PBE gives ZrTiSi4 (#22) ((010) plane strained biaxially by +0.8%) a mean atomic volume of 15.7 Å³ per atom.
r2SCAN predicts that Mg3Sb2P4 (P-43m) (+3.6% biaxial strain in the (001) plane) has a mean atomic volume of 26.3 Å³ per atom.